Calculated properties

We ran r2SCAN+rVV10 on MoSe [I4/mmm, No. 139] and found that its formation energy is -0.2 eV/atom. When Mo6Se6 (phase not stated) is measured, the formation enthalpy is -478.4 kJ/mol (298 K, fluorine combustion calorimetry).
We ran DFT (r2SCAN) on LiFe2AlSi2 [P4mm] and found that its density is 4.10 g/cm³, its energy above competing phases is 142 meV/atom, its cohesive energy is 4.12 eV/atom and its states at Fermi level is 0.34 per eV per atom.
When Fe6Co2Rh3Ga [P2/m, No. 10] is calculated with DFT (r2SCAN), the formation energy is -0.2 eV/atom.
When CoAu2Mo2Te5 [R-3m] is calculated with r2SCAN+rVV10, the formation energy is -0.1 eV/atom.
When GdFeO3-type barium zirconium sulfide is calculated with HSEsol, the formation energy is -2.1 eV/atom.
We ran r2SCAN+U on FeSc2GaO6 [Ibca, No. 73] and found that its density is 4.68 g/cm³.
When Ag3NSeO3 [R3c, No. 161] is calculated with hybrid DFT (HSE06), the formation energy is 0.0 eV/atom.
We ran r2SCAN+rVV10 on PNTe [Pca21] and found that its density is 5.10 g/cm³, its energy above competing phases is 474 meV/atom, its cohesive energy is 3.39 eV/atom and its states at Fermi level is 0.07 per eV per atom.
When Au4PCl [R-3m, No. 166] is calculated with r2SCAN+rVV10, the net magnetic moment is 0.0 μB/atom.
We ran DFT (r2SCAN) on Nb3MnC [Cm, No. 8] and found that its volume is 16 Å³/atom.
When Ru3Ir [Pm-3m, No. 221] is calculated with DFT (r2SCAN), the bulk modulus is 348 GPa.
We ran DFT (r2SCAN) on Ca3LaGaSb4 [Immm, No. 71] and found that its net magnetic moment is 0.0 μB/atom.
When the (21-30) surface of BiInO2 [P63/mmc] is calculated with r2SCAN+rVV10, the work function is 3.8 eV.
We ran r2SCAN+rVV10 on La2ZnNiS5 [Pnma] and found that its formation energy is -1.6 eV/atom.
When Lu2WRu6Sn3 [Immm] is calculated with DFT (r2SCAN), the net magnetic moment is 0.0 μB/atom.
We ran DFT (r2SCAN) on LaAl2 [P6/mmm] and found that its net magnetic moment is 0.0 μB/atom.